## low-density amorphous InGaZnO₄ (5.24 g/cm³), O vacancy (charge +1; the missing O was bonded to 2 Ga and 2 Zn; nearest metals Ga at 1.7 Å, Ga at 1.9 Å, Zn at 2.5 Å, Zn at 3.3 Å and Zn at 3.7 Å)
hybrid DFT (HSE06) results
remark: not checked against measurements; a learned potential made the glass
energy measured from the midpoint of the two neighbouring charge states' energies (never thermodynamically stable if positive): 1.35 eV